Calculated properties

PBE0 run on PdK2Se10 (space group Pbam, No. 55) finished: calculated band gap = 2.54 eV
HISS run on Ga3Nd3Ge2O10S3 (space group P-62c, No. 190), on the r2SCAN structure (remark: 4f levels left out) finished: calculated band gap = 5.31 eV